First-principles data

the reaction Ru(acac)(CO)* → Ru(acac)* + CO* on Ru(10-11) (acac: acetylacetonate) was studied in r2SCAN+rVV10//rev-vdW-DF2 (remark: the same calculation in rev-vdW-DF2 missed its lab check), where its activation barrier from the adsorbed reactant equals 0.57 eV.
H atom transfer from adsorbed CH3CHCH3 to the Si-terminated (112) surface of tetragonal WSi2, leaving CH3CCH3* was studied in r2SCAN+rVV10//rev-vdW-DF2 (remark: the same calculation in rev-vdW-DF2 missed its lab check; the barrier may be too low, as DFT didn't follow the whole path), where its activation barrier from the adsorbed reactant equals 1.62 eV.
Within r2SCAN+rVV10//rev-vdW-DF2, the decomposition of surface-bound MoF2 to surface-bound MoF and F on Mo(110) with 6.2 coadsorbed O atoms per nm² (1.12 nm² cell) (remark: the same calculation in rev-vdW-DF2 missed its lab check on clean surfaces' barriers; the layer rearranges into a higher form than its reference, and a lower one may exist) is found to have an activation barrier from the adsorbed reactant of 0.53 eV, a reverse activation barrier from the separately adsorbed products of 0.55 eV and an energy of the transition state less that on the clean surface, both relative to the gas of 0.61 eV.
NH2NH* dissociation into NH2* and NH* on Rh(111) was studied in rev-vdW-DF2 (remark: this method missed its lab check), where its activation barrier from the adsorbed reactant equals 0.70 eV.